Computed values

At the transition-state theory on r2SCAN+rVV10 level, the reaction SiH4(g) + Cl* → H* + SiH3Cl(g) (exchange with a surface group; the two bonds swap partners) at a surface Si atom on chlorine-terminated Si(001)-2×1 surface, in-plane strain +1.5% (positive = tensile) (cell cross-section 2.44 nm² parallel to the surface) (remark: not checked against measurements) shows a log10(rate/s⁻¹) per free site from the gas at 1 Torr, 400 °C of -8.0, a log10(rate/s⁻¹) per free site from the gas at 1 Torr, 600 °C of -5.4, a log10(rate/s⁻¹) per free site from the gas at 1 Torr, 800 °C of -3.7 and a log10(rate/s⁻¹) per free site from the gas at 1 Torr, 1000 °C of -2.6.
At the transition-state theory on HSE06-D3(BJ)//r2SCAN+rVV10 with a CCSD(T) cluster correction level, the etch step (*O)2SiCl2 + Cl2(g) → (*O)SiCl3 + *OCl (Cl2 breaking the Si-O back bond) on α-quartz SiO2(0001) surface with 9.7 geminal OH groups per nm² (computational cell spanning 1.44 nm² in the surface plane) (remark: r2SCAN+rVV10 missed its lab check on barriers; a lower path may exist) shows a log10(r/s⁻¹) for barrier crossing per vacant site from the gas at 1 Torr and 25 °C of -50.0, a log10(r/s⁻¹) for barrier crossing per vacant site from the gas at 1 Torr and 250 °C of -27.8, a log10(r/s⁻¹) for barrier crossing per vacant site from the gas at 1 Torr and 600 °C of -15.8, a base-10 logarithm of the first-order rate constant in s⁻¹ for reaction of the adsorbed reactant at 25 °C of -43.8 and a base-10 logarithm of the first-order rate constant in s⁻¹ for reaction of the adsorbed reactant at 250 °C of -20.2.
At the transition-state theory on r2SCAN+rVV10 level, the reaction Ge2H6(g) → Ge2H5* + H* (dissociative adsorption; Ge2H5 goes to the Ge atom and H to the Si atom) at the two atoms of one dimer (bare Si and bare Ge) on otherwise H-covered Si(001)-2×1 (2.36 nm² cell) (remark: this method missed its lab check on barriers) shows a log10(rate/s⁻¹) per free site from the gas at 1 Torr, 400 °C of 2.9, a log10(rate/s⁻¹) per free site from the gas at 1 Torr, 600 °C of 2.6, a log10(rate/s⁻¹) per free site from the gas at 1 Torr, 800 °C of 2.5, a log10(rate/s⁻¹) per free site from the gas at 1 Torr, 1000 °C of 2.4, a log₁₀ of the first-order rate constant for reaction from the adsorbed state, in s⁻¹, at 400 °C of 10.3 and a log₁₀ of the first-order rate constant for reaction from the adsorbed state, in s⁻¹, at 600 °C of 10.8.